DFT results

## Zn2Pd3La2 (Cmcm)
r²SCAN results
Zn 3d PDOS per atom integrated over occupied states: 10
occupied Zn 3d band centre relative to E_F: -7.38 eV